Formula & Space group & Case & Functional & Remark & Result \\
\hline
ordered PbZr$_{0.5}$Ti$_{0.5}$O$_3$ & P4mm, #99 & niobium replacing zirconium (Nb$_{\mathrm{Zr}}$) & HSE & further charges may be stable & transition level above valence band (+1/0) 3.00 eV; transition level below conduction band (+1/0) 0.48 eV \\
sodium cyanide phase III(010) surface & - & NaCN termination above NaCN & r²SCAN & - & computed gap at face 5.67 eV \\
double perovskite strontium aluminum niobate & - & hydrogen interstitial (H$_{\mathrm{i}}$), Δμ at the growth limit of lowest defect ΔH$_f$ & r2SCAN with HSE06 band edges & - & formation energy with Fermi level in mid gap 1.21 eV \\
AlCoFe$_2$(112) surface & Immm, #71 & AlCoFe2 termination above AlCoFe2 & r²SCAN & - & surface energy 2.3 J/m² \\